Calculated properties

| compound | symmetry | method | Sc-3d N(EF) per eV per Sc atom | Sb-5s N(EF) per eV per Sb atom | Sb-5p N(EF) per eV per Sb atom | S-3p N(EF) per eV per S atom |
|---|---|---|---|---|---|---|
| Sc5SbS4 | #71 | r²SCAN | 0.85 | 0.007 | 0.11 | 0.062 |